compound, space group, case, functional, result
tetragonal GdNi₂P₂, I4/mmm, -0.8% uniaxial strain along [100], GGA-PBEsol, "electronic density of states near the Fermi level (within about 0.2 eV) 0.336 states/eV per atom; spin polarization near EF -2.40 %; max. atomic spin moment ms 6.750 μB; energy relative to the unstrained structure 0.672 meV atom⁻¹; σ (uniaxial, tension positive) -1.883 GPa"
Sr2IrPtGa4, Amm2, +0.75% biaxial strain in the (001) plane, GGA-PBEsol, electronic density of states near the Fermi level (within about 0.2 eV) 0.437 states/eV per atom; energy relative to the unstrained structure 0.982 meV atom⁻¹; average in-plane stress (tensile positive) 1.170 GPa
rhombohedral NaSn₂As₂, R3̄m, "+1.5% uniaxial strain along [1-100], other dimensions held", rev-vdW-DF2, electronic density of states near the Fermi level (within about 0.2 eV) 0.344 states/eV per atom
CuMn2Al3, P4/mmm, -, GGA-PBEsol, electronic density of states near the Fermi level (within about 0.2 eV) 0.506 states/eV per atom; spin polarization near EF -24.32 %; max. atomic spin moment ms 2.128 μB; MAE (positive for easy axis) 0.108 meV atom⁻¹; magnetocrystalline anisotropy energy per unit volume (positive values favor an easy axis) 1.355 MJ/m³; orbital moment m_orb of the most strongly magnetic element 0.029 μB
beta-ZrSi, -, -3% uniaxial strain along [001], r²SCAN+D3(BJ), "electronic density of states near the Fermi level (within about 0.2 eV) 0.239 states/eV per atom; average vF 5.399 10⁵ m/s; energy relative to the unstrained structure 10.72 meV atom⁻¹; σ (uniaxial, tension positive) -6.711 GPa"
rhombohedral CoSc₂O, R3̄m, -3% uniaxial strain along [0001], GGA-PBEsol, "electronic density of states near the Fermi level (within about 0.2 eV) 0.655 states/eV per atom; average vF 3.341 10⁵ m/s; energy relative to the unstrained structure 7.432 meV atom⁻¹; σ (uniaxial, tension positive) -6.290 GPa"
trigonal Ti₂VS₂Se₄, P3m1, -, rev-vdW-DF2, electronic density of states near the Fermi level (within about 0.2 eV) 0.406 states/eV per atom; spin polarization near EF -38.74 %; max. atomic spin moment ms 0.685 μB
FeRhNi4, Amm2, -1% biaxial strain in the (001) plane, BEEF-vdW, electronic density of states near the Fermi level (within about 0.2 eV) 0.931 states/eV per atom; spin polarization near EF -60.82 %; max. atomic spin moment ms 2.813 μB
orthorhombic CdSnSSe, Pmm2, at 2 GPa, OFR2, electronic density of states near the Fermi level (within about 0.2 eV) 0.230 states/eV per atom
monoclinic TiPtNi₂Si₄, Pm, -2% uniaxial strain along [001], WC, "electronic density of states near the Fermi level (within about 0.2 eV) 0.567 states/eV per atom; energy relative to the unstrained structure 1.889 meV atom⁻¹; σ (uniaxial, tension positive) -2.245 GPa"
Hf5Zn3, P4/mmm, -, r2SCAN meta-GGA, electronic density of states near the Fermi level (within about 0.2 eV) 0.578 states/eV per atom
monoclinic MoTa₂Nb₄, C2/m, -, EV93, electronic density of states near the Fermi level (within about 0.2 eV) 1.154 states/eV per atom